First-principles data

orthorhombic Fe2Mo3O12, (100) surface plane, slab: large; the study of adsorption in HSE06 (starting from r2SCAN's structures); energy of adsorption of NH3 from the Heyd–Scuseria–Ernzerhof (HSE06) functional -1.05 eV
rhombohedral CrBO3 in #167, (10-14) surface plane, slab: large; the study of adsorption in HSE06 (starting from r2SCAN's structures); energy of adsorption of NH3 from the Heyd–Scuseria–Ernzerhof (HSE06) functional -1.57 eV
half-Heusler HfCoSb in F-43m, (110) surface, slab: large; the study of adsorption in HSE06 (starting from r2SCAN+rVV10's structures); energy of adsorption of NH3 from the Heyd–Scuseria–Ernzerhof (HSE06) functional -1.19 eV